Relaxed structures from a DFT study of Ir at the Σ9 (221)[1-10] symmetric tilt grain boundary in bcc Mo

They can include metastable forms and reference structures, such as a clean host or a free molecule. Learned potentials proposed many of the starting structures, and made any amorphous part.

A periodic cell (1 Ir and 143 Mo atoms), relaxed in r2SCAN with the first 21 atoms held:
144
Lattice="6.6838 6.6838 0 -6.6838 6.6838 0 0 0 25.7116" pbc="T T T"
Mo -2.228 5.874 0.525
Mo 2.228 5.874 0.525
Mo 0 12.558 0.525
Mo 0 4.36 0.55
Mo -2.228 11.044 0.55
Mo 2.228 11.044 0.55
Mo -2.228 2.847 0.97
Mo 2.228 2.847 0.97
Mo 0 9.531 0.97
Mo 0 1.44 1.784
Mo -2.228 8.124 1.784
Mo 2.228 8.124 1.784
Mo -2.228 5.255 23.908
Mo 2.228 5.255 23.908
Mo 0 11.939 23.908
Mo -4.456 6.87 24.622
Mo 0 6.87 24.622
Mo 4.456 6.87 24.622
Mo 0 1.664 24.924
Mo -2.228 8.348 24.924
Mo 2.228 8.348 24.924
Mo -4.455 6.614 2.278
Mo 0 6.614 2.278
Mo 4.457 6.613 2.278
Mo -2.228 5.05 2.839
Mo 2.228 5.049 2.839
Mo 0 11.733 2.839
Mo -2.228 10.284 3.25
Mo 2.228 10.286 3.247
Mo 0 3.601 3.25
Mo -4.456 8.803 3.808
Mo 0 8.804 3.81
Mo 4.456 8.804 3.809
Mo 0.001 0.65 4.368
Mo -2.229 7.334 4.368
Mo 2.228 7.335 4.368
Mo -4.456 5.832 4.88
Mo 0.001 5.832 4.88
Mo 4.455 5.832 4.88
Mo -2.229 4.34 5.391
Mo 2.228 4.341 5.392
Mo 0 11.024 5.391
Mo 0 2.858 5.923
Mo -2.227 9.542 5.923
Mo 2.229 9.538 5.929
Mo -4.456 8.061 6.443
Mo -0.002 8.057 6.439
Mo 4.458 8.057 6.44
Mo -2.228 6.567 6.978
Mo 2.228 6.566 6.979
Mo 0.001 13.252 6.978
Mo -4.455 5.091 7.505
Mo 0.002 5.085 7.504
Mo 4.456 5.085 7.504
Mo -2.227 3.595 8.02
Mo 2.228 3.594 8.02
Mo 0 10.279 8.02
Mo -0.003 2.115 8.533
Mo -2.224 8.799 8.533
Mo 2.228 8.812 8.512
Mo -4.455 7.302 9.08
Mo 0.002 7.303 9.081
Mo 4.455 7.303 9.081
Mo -2.22 5.825 9.6
Mo 2.228 5.833 9.595
Mo -0.008 12.508 9.599
Mo 0.008 4.352 10.167
Mo -2.234 11.036 10.166
Mo 2.229 11.034 10.164
Mo 2.228 2.848 10.634
Mo -2.237 2.856 10.646
Mo 0.009 9.539 10.645
Mo 0 1.435 11.047
Mo -2.225 8.117 11.046
Mo 2.23 8.118 11.027
Mo -4.455 6.496 11.756
Mo 0.045 6.518 11.785
Mo 4.412 6.52 11.784
Mo -2.209 5.031 12.081
Mo 2.231 5.013 12.089
Mo -0.016 11.714 12.079
Mo -0.01 0.801 13.376
Mo -2.205 2.306 13.392
Mo 2.227 2.311 13.402
Ir 2.228 7.444 13.38
Mo -2.219 7.486 13.377
Mo -0.025 8.991 13.392
Mo 0.015 3.823 13.822
Mo -2.246 10.506 13.824
Mo 2.226 10.454 13.828
Mo -2.223 5.223 14.649
Mo 2.225 5.191 14.647
Mo -0.009 11.907 14.648
Mo -4.456 6.735 15.121
Mo 0.043 6.759 15.113
Mo 4.411 6.758 15.113
Mo -0.005 1.617 15.692
Mo -2.225 8.301 15.693
Mo 2.226 8.324 15.704
Mo 2.227 3.048 16.127
Mo -2.235 3.063 16.106
Mo 0.005 9.748 16.106
Mo -4.458 4.557 16.658
Mo 0.001 4.555 16.656
Mo 4.452 4.555 16.656
Mo -2.223 6.024 17.215
Mo 2.226 6.029 17.225
Mo -0.009 12.708 17.214
Mo -4.457 7.526 17.728
Mo 0.003 7.525 17.725
Mo 4.45 7.525 17.725
Mo -0.005 2.334 18.248
Mo -2.226 9.018 18.249
Mo 2.226 9.028 18.267
Mo -2.229 3.821 18.775
Mo 2.227 3.82 18.773
Mo -0.001 10.505 18.775
Mo -4.458 5.309 19.293
Mo -0.004 5.304 19.297
Mo 4.457 5.304 19.297
Mo -0.002 0.114 19.829
Mo -2.228 6.798 19.83
Mo 2.227 6.795 19.831
Mo -4.456 8.28 20.355
Mo -0.002 8.279 20.358
Mo 4.458 8.279 20.358
Mo 0.001 3.091 20.869
Mo -2.23 9.775 20.869
Mo 2.227 9.773 20.867
Mo -2.229 4.567 21.39
Mo 2.227 4.567 21.39
Mo 0 11.25 21.39
Mo -4.457 6.065 21.932
Mo -0.001 6.066 21.934
Mo 4.455 6.066 21.934
Mo 0 0.86 22.448
Mo -2.23 7.543 22.448
Mo 2.227 7.544 22.447
Mo -2.228 2.341 23.005
Mo 2.227 2.341 23.012
Mo -0.001 9.026 23.007
Mo -0.002 3.826 23.495
Mo -2.229 10.51 23.495
Mo 2.227 10.51 23.496

A periodic cell (1 Ir and 143 Mo atoms), relaxed in r2SCAN with the first 21 atoms held:
144
Lattice="6.6838 6.6838 0 -6.6838 6.6838 0 0 0 25.7116" pbc="T T T"
Mo -2.228 5.874 0.525
Mo 2.228 5.874 0.525
Mo 0 12.558 0.525
Mo 0 4.36 0.55
Mo -2.228 11.044 0.55
Mo 2.228 11.044 0.55
Mo -2.228 2.847 0.97
Mo 2.228 2.847 0.97
Mo 0 9.531 0.97
Mo 0 1.44 1.784
Mo -2.228 8.124 1.784
Mo 2.228 8.124 1.784
Mo -2.228 5.255 23.908
Mo 2.228 5.255 23.908
Mo 0 11.939 23.908
Mo -4.456 6.87 24.622
Mo 0 6.87 24.622
Mo 4.456 6.87 24.622
Mo 0 1.664 24.924
Mo -2.228 8.348 24.924
Mo 2.228 8.348 24.924
Mo -4.456 6.611 2.281
Mo 0 6.611 2.281
Mo 4.456 6.611 2.282
Mo -2.227 5.046 2.84
Mo 2.228 5.046 2.84
Mo 0 11.731 2.84
Mo 0.001 3.597 3.255
Mo -2.227 10.281 3.252
Mo 2.228 10.281 3.252
Mo -4.456 8.8 3.808
Mo 0 8.799 3.808
Mo 4.456 8.8 3.808
Mo 0 0.645 4.371
Mo -2.229 7.329 4.371
Mo 2.228 7.329 4.372
Mo -4.456 5.828 4.88
Mo 0 5.825 4.881
Mo 4.457 5.828 4.879
Mo -2.23 4.335 5.397
Mo 2.23 4.335 5.397
Mo 0 11.017 5.394
Mo 0 2.852 5.927
Mo -2.229 9.534 5.924
Mo 2.23 9.535 5.924
Mo 0 8.046 6.445
Mo -4.458 8.051 6.447
Mo 4.457 8.052 6.447
Mo -2.234 6.556 6.981
Mo 2.235 6.556 6.981
Mo 0 13.246 6.973
Mo -4.464 5.075 7.513
Mo 0.001 5.076 7.509
Mo 4.467 5.076 7.513
Mo -2.237 3.585 8.031
Mo 2.238 3.585 8.031
Mo 0 10.264 8.019
Mo 0.001 2.111 8.533
Mo -2.231 8.785 8.53
Mo 2.231 8.785 8.53
Mo -4.461 7.287 9.099
Mo 0.001 7.264 9.063
Mo 4.462 7.286 9.1
Mo -2.246 5.808 9.604
Mo 2.246 5.808 9.604
Mo 0 12.514 9.602
Mo 0.001 4.332 10.175
Mo -2.185 11.019 10.186
Mo 2.186 11.02 10.186
Mo -2.243 2.85 10.643
Mo 2.244 2.85 10.644
Mo 0 9.486 10.596
Mo 0.001 1.465 11.034
Mo -2.209 8.111 11.042
Mo 2.212 8.113 11.042
Mo -4.478 6.46 11.827
Mo 0.001 6.487 11.769
Mo 4.48 6.463 11.825
Mo -2.248 5.028 12.078
Mo 2.251 5.028 12.079
Ir 0 11.564 12.103
Mo 0 0.803 13.333
Mo -2.231 2.33 13.403
Mo 2.229 2.33 13.403
Mo -2.232 7.493 13.37
Mo 2.232 7.492 13.37
Mo 0 9.011 13.363
Mo -0.002 3.834 13.801
Mo -2.22 10.525 13.808
Mo 2.217 10.524 13.81
Mo -2.237 5.246 14.643
Mo 2.234 5.245 14.644
Mo -0.001 11.934 14.627
Mo -4.464 6.753 15.138
Mo -0.001 6.764 15.129
Mo 4.463 6.754 15.138
Mo -0.001 1.622 15.659
Mo -2.223 8.325 15.682
Mo 2.221 8.326 15.682
Mo -2.228 3.08 16.094
Mo 2.226 3.08 16.095
Mo -0.001 9.777 16.096
Mo -4.462 4.566 16.657
Mo -0.001 4.558 16.653
Mo 4.46 4.566 16.657
Mo -2.228 6.032 17.22
Mo 2.225 6.032 17.22
Mo -0.002 12.732 17.236
Mo -4.457 7.539 17.725
Mo -0.001 7.536 17.728
Mo 4.455 7.54 17.725
Mo -0.002 2.351 18.241
Mo -2.229 9.029 18.239
Mo 2.226 9.029 18.239
Mo -2.229 3.829 18.771
Mo 2.227 3.829 18.771
Mo -0.001 10.515 18.772
Mo -4.456 5.312 19.297
Mo -0.002 5.314 19.293
Mo 4.452 5.311 19.297
Mo -0.001 0.119 19.825
Mo -2.229 6.805 19.829
Mo 2.228 6.804 19.829
Mo -4.455 8.286 20.353
Mo 0 8.287 20.352
Mo 4.455 8.286 20.353
Mo -0.001 3.094 20.864
Mo -2.229 9.78 20.867
Mo 2.227 9.78 20.867
Mo -2.227 4.571 21.388
Mo 2.226 4.572 21.388
Mo -0.001 11.256 21.388
Mo -4.457 6.07 21.933
Mo -0.001 6.069 21.932
Mo 4.455 6.07 21.933
Mo -0.001 0.864 22.448
Mo -2.229 7.547 22.447
Mo 2.226 7.547 22.447
Mo -2.229 2.343 23.007
Mo 2.228 2.344 23.007
Mo -0.001 9.027 23.008
Mo -0.001 3.828 23.496
Mo -2.229 10.512 23.494
Mo 2.227 10.512 23.494

A periodic cell (1 Ir and 143 Mo atoms), relaxed in r2SCAN with the first 21 atoms held:
144
Lattice="6.6838 6.6838 0 -6.6838 6.6838 0 0 0 25.7116" pbc="T T T"
Mo -2.228 5.874 0.525
Mo 2.228 5.874 0.525
Mo 0 12.558 0.525
Mo 0 4.36 0.55
Mo -2.228 11.044 0.55
Mo 2.228 11.044 0.55
Mo -2.228 2.847 0.97
Mo 2.228 2.847 0.97
Mo 0 9.531 0.97
Mo 0 1.44 1.784
Mo -2.228 8.124 1.784
Mo 2.228 8.124 1.784
Mo -2.228 5.255 23.908
Mo 2.228 5.255 23.908
Mo 0 11.939 23.908
Mo -4.456 6.87 24.622
Mo 0 6.87 24.622
Mo 4.456 6.87 24.622
Mo 0 1.664 24.924
Mo -2.228 8.348 24.924
Mo 2.228 8.348 24.924
Mo -4.455 6.593 2.28
Mo 0 6.592 2.276
Mo 4.457 6.592 2.277
Mo -2.229 5.021 2.835
Mo 2.227 5.017 2.833
Mo 0 11.705 2.834
Mo -0.002 3.573 3.256
Mo -2.228 10.256 3.256
Mo 2.227 10.258 3.254
Mo -4.456 8.764 3.809
Mo -0.001 8.767 3.805
Mo 4.457 8.767 3.804
Mo 0 0.606 4.37
Mo -2.23 7.289 4.371
Mo 2.227 7.29 4.367
Mo -4.457 5.785 4.883
Mo -0.002 5.781 4.878
Mo 4.457 5.782 4.878
Mo -2.232 4.287 5.39
Mo 2.227 4.284 5.387
Mo 0.001 10.971 5.39
Mo -0.004 2.794 5.924
Mo -2.225 9.478 5.924
Mo 2.228 9.486 5.906
Mo -0.005 7.989 6.44
Mo 4.459 7.989 6.439
Mo -4.458 7.992 6.45
Mo -2.224 6.487 6.987
Mo 2.226 6.489 6.966
Mo -0.006 13.172 6.987
Mo -4.456 5.015 7.518
Mo -0.006 5.004 7.501
Mo 4.461 5.004 7.502
Mo -2.232 3.507 8.04
Mo 2.227 3.488 8.01
Mo 0.003 10.191 8.04
Mo 2.227 8.739 8.441
Mo -0.019 2.028 8.53
Mo -2.212 8.712 8.53
Mo -4.457 7.187 9.096
Mo 0.021 7.204 9.092
Mo 4.431 7.204 9.093
Mo 2.226 5.669 9.546
Mo -2.212 5.732 9.616
Mo -0.02 12.416 9.616
Mo -0.004 4.246 10.198
Mo -2.225 10.931 10.199
Mo 2.227 10.888 10.185
Mo 2.227 2.751 10.607
Mo -2.263 2.722 10.675
Mo 0.03 9.406 10.673
Ir 2.225 7.86 10.854
Mo -0.012 1.364 10.998
Mo -2.22 8.049 10.999
Mo -4.455 6.42 11.833
Mo 2.228 4.929 12.016
Mo -2.249 4.92 12.071
Mo 0.024 11.605 12.071
Mo 0.007 6.322 12.218
Mo 4.452 6.324 12.219
Mo -0.008 0.886 13.345
Mo -2.213 7.57 13.344
Mo 2.232 7.731 13.252
Mo 2.23 2.403 13.423
Mo -2.204 2.469 13.508
Mo -0.018 9.153 13.506
Mo 0.011 3.932 13.859
Mo -2.237 10.616 13.857
Mo 2.229 10.64 13.876
Mo -2.216 5.373 14.631
Mo 2.229 5.409 14.559
Mo -0.011 12.057 14.631
Mo -4.454 6.836 15.139
Mo 0.02 6.851 15.132
Mo 4.439 6.851 15.132
Mo 0.011 1.702 15.691
Mo -2.237 8.386 15.69
Mo 2.229 8.382 15.682
Mo -2.223 3.164 16.114
Mo 2.229 3.168 16.087
Mo -0.002 9.848 16.115
Mo -4.455 4.639 16.672
Mo 0.013 4.641 16.655
Mo 4.444 4.641 16.655
Mo -2.223 6.109 17.222
Mo 2.228 6.109 17.211
Mo -0.005 12.793 17.222
Mo -4.455 7.6 17.738
Mo 0.002 7.603 17.732
Mo 4.455 7.604 17.732
Mo 0.003 2.406 18.249
Mo -2.231 9.09 18.249
Mo 2.228 9.09 18.249
Mo -2.224 3.885 18.78
Mo 2.229 3.884 18.776
Mo -0.003 10.569 18.779
Mo -4.457 5.365 19.299
Mo 0.002 5.363 19.296
Mo 4.453 5.363 19.297
Mo 0 0.167 19.835
Mo 2.228 6.849 19.83
Mo -2.228 6.85 19.835
Mo -4.455 8.327 20.358
Mo 0 8.325 20.357
Mo 4.457 8.326 20.357
Mo 0.002 3.132 20.874
Mo -2.229 9.816 20.874
Mo 2.228 9.816 20.873
Mo -2.228 4.602 21.386
Mo 2.227 4.604 21.386
Mo -0.002 11.286 21.386
Mo -4.457 6.094 21.937
Mo 0 6.095 21.937
Mo 4.455 6.096 21.937
Mo 0 0.884 22.45
Mo -2.228 7.567 22.449
Mo 2.228 7.569 22.449
Mo -2.228 2.361 23.011
Mo 2.228 2.36 23.011
Mo 0 9.045 23.012
Mo -0.001 3.839 23.494
Mo -2.23 10.523 23.494
Mo 2.228 10.523 23.494

A periodic cell (1 Ir and 144 Mo atoms), relaxed in r2SCAN with the first 21 atoms held:
145
Lattice="6.6838 6.6838 0 -6.6838 6.6838 0 0 0 25.7116" pbc="T T T"
Mo -2.228 5.874 0.525
Mo 2.228 5.874 0.525
Mo 0 12.558 0.525
Mo 0 4.36 0.55
Mo -2.228 11.044 0.55
Mo 2.228 11.044 0.55
Mo -2.228 2.847 0.97
Mo 2.228 2.847 0.97
Mo 0 9.531 0.97
Mo 0 1.44 1.784
Mo -2.228 8.124 1.784
Mo 2.228 8.124 1.784
Mo -2.228 5.255 23.908
Mo 2.228 5.255 23.908
Mo 0 11.939 23.908
Mo -4.456 6.87 24.622
Mo 0 6.87 24.622
Mo 4.456 6.87 24.622
Mo 0 1.664 24.924
Mo -2.228 8.348 24.924
Mo 2.228 8.348 24.924
Mo -4.456 6.605 2.256
Mo 0.001 6.604 2.256
Mo 4.455 6.606 2.25
Mo -2.228 5.034 2.823
Mo 2.228 5.036 2.825
Mo 0 11.719 2.824
Mo -0.002 3.59 3.234
Mo -2.228 10.274 3.226
Mo 2.231 10.274 3.233
Mo -4.458 8.787 3.786
Mo 0.003 8.787 3.785
Mo 4.456 8.787 3.78
Mo 0 0.63 4.339
Mo -2.229 7.313 4.34
Mo 2.228 7.314 4.339
Mo -4.456 5.806 4.847
Mo 0 5.808 4.846
Mo 4.456 5.811 4.845
Mo -2.229 4.317 5.363
Mo 2.223 4.313 5.352
Mo 0.004 10.996 5.352
Mo -0.011 2.83 5.889
Mo -2.228 9.511 5.877
Mo 2.239 9.513 5.889
Mo -4.465 8.022 6.402
Mo 0.008 8.022 6.403
Mo 4.455 8.034 6.405
Mo -2.228 6.523 6.93
Mo 2.225 6.538 6.933
Mo 0.003 13.221 6.934
Mo 4.457 5.072 7.41
Mo -4.464 5.038 7.462
Mo 0.01 5.037 7.462
Mo 2.209 3.546 7.959
Mo -2.227 3.56 7.994
Mo 0.019 10.23 7.959
Mo -2.228 8.746 8.435
Mo -0.008 2.069 8.499
Mo 2.235 8.753 8.499
Mo -4.465 7.243 9.025
Mo 0.01 7.243 9.026
Mo 4.455 7.287 9.036
Mo -2.228 5.711 9.522
Mo 2.22 5.791 9.563
Mo 0.007 12.475 9.563
Mo -2.228 11.044 9.863
Mo 0.021 4.294 10.147
Mo 2.207 10.977 10.145
Mo -2.229 2.794 10.613
Mo 2.214 2.796 10.554
Mo 0.012 9.48 10.554
Mo -2.228 7.849 10.892
Mo 0.022 1.398 11.033
Mo 2.207 8.082 11.033
Mo 4.457 6.45 11.732
Mo -4.43 6.44 11.786
Mo -0.027 6.439 11.789
Mo -2.228 4.973 12.064
Mo 2.238 5.002 12.09
Ir -2.227 10.05 12.12
Mo -0.009 11.686 12.089
Mo -0.023 0.803 13.38
Mo -2.228 2.322 13.411
Mo 2.253 7.487 13.38
Mo -2.228 7.606 13.366
Mo 2.18 2.345 13.49
Mo 0.048 9.03 13.49
Mo -0.006 3.854 13.881
Mo 2.23 10.536 13.881
Mo -2.228 10.687 14.407
Mo -2.228 5.296 14.63
Mo 2.184 5.307 14.733
Mo 0.041 11.992 14.733
Mo -4.444 6.811 15.152
Mo -0.012 6.815 15.152
Mo 4.455 6.83 15.196
Mo -0.013 1.666 15.719
Mo 2.239 8.35 15.72
Mo -2.229 8.339 15.753
Mo -2.229 3.13 16.13
Mo 2.186 3.106 16.19
Mo 0.041 9.79 16.19
Mo -4.439 4.594 16.704
Mo -0.018 4.594 16.705
Mo 4.455 4.629 16.841
Mo -2.229 6.064 17.248
Mo 2.209 6.082 17.282
Mo 0.016 12.767 17.283
Mo -4.457 7.567 17.772
Mo -0.002 7.566 17.772
Mo 4.455 7.589 17.791
Mo -0.017 2.375 18.286
Mo -2.229 9.049 18.309
Mo 2.242 9.059 18.287
Mo -2.229 3.863 18.812
Mo 2.213 3.853 18.83
Mo 0.015 10.536 18.831
Mo -4.453 5.336 19.331
Mo -0.006 5.335 19.331
Mo 4.454 5.344 19.351
Mo 0.004 0.147 19.873
Mo -2.229 6.825 19.865
Mo 2.223 6.831 19.872
Mo -4.459 8.307 20.386
Mo 0.002 8.307 20.387
Mo 4.456 8.309 20.394
Mo -0.006 3.116 20.902
Mo -2.229 9.797 20.907
Mo 2.233 9.8 20.902
Mo -2.229 4.589 21.41
Mo 2.225 4.588 21.415
Mo 0 11.272 21.415
Mo -4.455 6.085 21.961
Mo -0.003 6.085 21.961
Mo 4.455 6.089 21.968
Mo 0.001 0.877 22.467
Mo -2.229 7.559 22.465
Mo 2.225 7.561 22.467
Mo -2.227 2.358 23.04
Mo 2.227 2.355 23.034
Mo 0 9.039 23.033
Mo -0.001 3.836 23.511
Mo -2.228 10.517 23.512
Mo 2.227 10.519 23.512

A periodic cell (1 Ir and 143 Mo atoms), relaxed in r2SCAN with the first 21 atoms held:
144
Lattice="6.6838 6.6838 0 -6.6838 6.6838 0 0 0 25.7116" pbc="T T T"
Mo -2.228 5.874 0.525
Mo 2.228 5.874 0.525
Mo 0 12.558 0.525
Mo 0 4.36 0.55
Mo -2.228 11.044 0.55
Mo 2.228 11.044 0.55
Mo -2.228 2.847 0.97
Mo 2.228 2.847 0.97
Mo 0 9.531 0.97
Mo 0 1.44 1.784
Mo -2.228 8.124 1.784
Mo 2.228 8.124 1.784
Mo -2.228 5.255 23.908
Mo 2.228 5.255 23.908
Mo 0 11.939 23.908
Mo -4.456 6.87 24.622
Mo 0 6.87 24.622
Mo 4.456 6.87 24.622
Mo 0 1.664 24.924
Mo -2.228 8.348 24.924
Mo 2.228 8.348 24.924
Mo -4.457 6.633 2.281
Mo -0.001 6.634 2.282
Mo 4.455 6.634 2.28
Mo -2.23 5.076 2.847
Mo 2.229 5.077 2.848
Mo 0 11.761 2.848
Mo 0.001 3.628 3.246
Mo -2.228 10.311 3.247
Mo 2.229 10.311 3.248
Mo -4.458 8.84 3.809
Mo 0 8.839 3.81
Mo 4.457 8.84 3.809
Mo -0.001 0.697 4.366
Mo -2.228 7.379 4.367
Mo 2.226 7.378 4.367
Mo -4.457 5.881 4.884
Mo 0 5.878 4.882
Mo 4.457 5.881 4.884
Mo -2.226 4.394 5.393
Mo 2.225 4.394 5.393
Mo -0.001 11.076 5.392
Mo -0.001 2.915 5.93
Mo -2.23 9.6 5.926
Mo 2.229 9.601 5.926
Mo -4.455 8.124 6.448
Mo -0.001 8.123 6.45
Mo 4.452 8.124 6.448
Mo -2.228 6.636 6.977
Mo 2.227 6.637 6.976
Mo 0 13.322 6.982
Mo -4.458 5.153 7.5
Mo 0 5.155 7.504
Mo 4.46 5.154 7.501
Mo -2.23 3.674 8.03
Mo 2.229 3.674 8.03
Mo -0.001 10.36 8.025
Mo -0.001 2.205 8.555
Mo -2.228 8.884 8.56
Mo 2.226 8.883 8.56
Mo -4.454 7.396 9.072
Mo 0 7.393 9.077
Mo 4.452 7.395 9.073
Mo -2.226 5.897 9.583
Mo 2.225 5.896 9.583
Mo 0 12.604 9.58
Mo -2.216 11.124 10.144
Mo 2.215 11.124 10.142
Mo -0.001 4.429 10.168
Mo -2.228 2.961 10.694
Mo 2.225 2.961 10.695
Mo -0.001 9.665 10.702
Mo -0.001 1.525 11.119
Mo -2.213 8.213 11.096
Mo 2.213 8.213 11.095
Mo -0.001 6.637 11.708
Mo -4.456 6.653 11.672
Mo 4.455 6.652 11.673
Mo -2.247 5.142 12.106
Mo 2.244 5.143 12.108
Mo 0 11.844 12.17
Mo -2.224 10.47 12.998
Mo 2.222 10.47 13
Mo -0.001 0.765 13.45
Mo -2.229 2.295 13.402
Mo 2.229 2.292 13.402
Mo -2.232 7.454 13.426
Mo 2.23 7.457 13.425
Mo 0 8.992 13.434
Mo 0.001 3.791 13.703
Mo -2.25 5.13 14.678
Mo 2.254 5.131 14.679
Ir 0.001 11.623 14.704
Mo -4.506 6.582 15.016
Mo 4.506 6.58 15.013
Mo 0.001 6.638 15.092
Mo 0 1.582 15.728
Mo -2.225 8.234 15.73
Mo 2.225 8.233 15.731
Mo -2.238 2.983 16.114
Mo 2.239 2.983 16.114
Mo 0 9.588 16.194
Mo 0.001 4.479 16.635
Mo -2.191 11.148 16.616
Mo 2.193 11.147 16.616
Mo -2.251 5.952 17.196
Mo 2.25 5.952 17.195
Mo 0 12.648 17.205
Mo -4.467 7.444 17.701
Mo 0 7.423 17.744
Mo 4.468 7.445 17.7
Mo 0 2.274 18.247
Mo -2.236 8.945 18.26
Mo 2.236 8.945 18.26
Mo -2.233 3.753 18.763
Mo 2.234 3.753 18.763
Mo 0.001 10.432 18.776
Mo -4.463 5.246 19.28
Mo 0 5.246 19.283
Mo 4.462 5.245 19.281
Mo 0 0.058 19.831
Mo -2.235 6.737 19.824
Mo 2.236 6.737 19.824
Mo -4.46 8.23 20.348
Mo 4.462 8.229 20.349
Mo 0 8.225 20.353
Mo 0 3.047 20.862
Mo -2.23 9.73 20.864
Mo 2.229 9.73 20.864
Mo -2.231 4.526 21.379
Mo 2.23 4.526 21.38
Mo 0 11.21 21.382
Mo -4.457 6.034 21.932
Mo 0 6.031 21.93
Mo 4.456 6.034 21.932
Mo 0 0.833 22.439
Mo -2.23 7.515 22.437
Mo 2.23 7.515 22.438
Mo -2.229 2.32 23.008
Mo 2.228 2.321 23.008
Mo 0 9.002 23.008
Mo -0.001 3.812 23.488
Mo -2.228 10.495 23.491
Mo 2.226 10.496 23.492

A periodic cell (1 Ir and 143 Mo atoms), relaxed in r2SCAN with the first 21 atoms held:
144
Lattice="6.6838 6.6838 0 -6.6838 6.6838 0 0 0 25.7116" pbc="T T T"
Mo -2.228 5.874 0.525
Mo 2.228 5.874 0.525
Mo 0 12.558 0.525
Mo 0 4.36 0.55
Mo -2.228 11.044 0.55
Mo 2.228 11.044 0.55
Mo -2.228 2.847 0.97
Mo 2.228 2.847 0.97
Mo 0 9.531 0.97
Mo 0 1.44 1.784
Mo -2.228 8.124 1.784
Mo 2.228 8.124 1.784
Mo -2.228 5.255 23.908
Mo 2.228 5.255 23.908
Mo 0 11.939 23.908
Mo -4.456 6.87 24.622
Mo 0 6.87 24.622
Mo 4.456 6.87 24.622
Mo 0 1.664 24.924
Mo -2.228 8.348 24.924
Mo 2.228 8.348 24.924
Mo -4.456 6.606 2.276
Mo 0 6.606 2.274
Mo 4.458 6.607 2.277
Mo -2.228 5.039 2.839
Mo 2.228 5.04 2.839
Mo 0 11.722 2.836
Mo 0 3.591 3.251
Mo -2.23 10.274 3.251
Mo 2.229 10.274 3.251
Mo -4.457 8.79 3.807
Mo 0 8.789 3.808
Mo 4.458 8.79 3.807
Mo 0 0.638 4.375
Mo -2.23 7.317 4.367
Mo 2.229 7.317 4.368
Mo -4.458 5.815 4.88
Mo 0.001 5.812 4.88
Mo 4.459 5.815 4.879
Mo -2.23 4.317 5.393
Mo 2.229 4.317 5.393
Mo 0 11.009 5.379
Mo 0 2.832 5.925
Mo -2.232 9.517 5.921
Mo 2.233 9.517 5.92
Mo 0 8.035 6.439
Mo -4.447 8.033 6.455
Mo 4.447 8.033 6.455
Mo -2.232 6.538 6.978
Mo 2.234 6.538 6.978
Mo 0 13.228 6.989
Mo 0.001 5.04 7.499
Mo -4.457 5.053 7.508
Mo 4.459 5.053 7.507
Mo -2.228 3.558 8.028
Mo 2.229 3.558 8.027
Mo 0.001 10.262 7.961
Mo 0.001 2.068 8.537
Mo -2.203 8.779 8.54
Mo 2.204 8.779 8.54
Mo 0.001 7.206 9.038
Mo -4.447 7.265 9.101
Mo 4.449 7.265 9.102
Mo -2.229 5.804 9.6
Mo 2.23 5.804 9.599
Mo 0 12.431 9.598
Mo 0.001 4.297 10.175
Mo -2.265 11.015 10.174
Mo 2.268 11.016 10.178
Ir 0.001 9.459 10.527
Mo -2.224 2.827 10.651
Mo 2.225 2.826 10.652
Mo 0.001 1.367 11.034
Mo -2.229 8.115 11.056
Mo 2.233 8.116 11.055
Mo 0.002 6.554 11.712
Mo -4.49 6.409 11.842
Mo 4.492 6.41 11.841
Mo -2.2 5.018 12.079
Mo 2.205 5.017 12.078
Mo 0 11.582 12.093
Mo 0 0.861 13.369
Mo -2.233 2.349 13.414
Mo 2.231 2.349 13.413
Mo -2.232 7.506 13.364
Mo 2.233 7.507 13.363
Mo 0 9.041 13.379
Mo -0.003 3.866 13.797
Mo -2.243 10.545 13.866
Mo 2.239 10.545 13.867
Mo -2.234 5.268 14.647
Mo 2.229 5.268 14.646
Mo -0.001 11.968 14.604
Mo -4.457 6.779 15.143
Mo -0.001 6.793 15.104
Mo 4.455 6.778 15.141
Mo -0.001 1.651 15.696
Mo -2.228 8.337 15.689
Mo 2.225 8.337 15.688
Mo -2.224 3.101 16.107
Mo 2.222 3.102 16.108
Mo -0.001 9.785 16.095
Mo -4.463 4.584 16.664
Mo -0.002 4.582 16.661
Mo 4.461 4.584 16.663
Mo -2.225 6.054 17.222
Mo 2.221 6.053 17.221
Mo -0.003 12.737 17.222
Mo -4.457 7.554 17.735
Mo -0.001 7.554 17.729
Mo 4.454 7.554 17.735
Mo -0.002 2.361 18.25
Mo -2.229 9.044 18.242
Mo 2.226 9.043 18.242
Mo -2.231 3.844 18.776
Mo 2.228 3.844 18.776
Mo -0.001 10.526 18.775
Mo -4.458 5.324 19.296
Mo -0.002 5.324 19.298
Mo 4.454 5.325 19.296
Mo -0.001 0.13 19.833
Mo -2.228 6.816 19.832
Mo 2.226 6.816 19.832
Mo -4.456 8.297 20.355
Mo 0 8.297 20.354
Mo 4.455 8.297 20.356
Mo -0.001 3.105 20.87
Mo -2.229 9.789 20.872
Mo 2.227 9.789 20.872
Mo -2.229 4.58 21.39
Mo 2.228 4.58 21.39
Mo -0.001 11.264 21.389
Mo -4.457 6.077 21.937
Mo 0 6.078 21.936
Mo 4.455 6.077 21.937
Mo -0.001 0.87 22.45
Mo -2.229 7.553 22.448
Mo 2.227 7.553 22.448
Mo -2.229 2.348 23.012
Mo 2.227 2.348 23.012
Mo -0.001 9.032 23.011
Mo -0.001 3.831 23.495
Mo -2.229 10.515 23.496
Mo 2.226 10.515 23.495
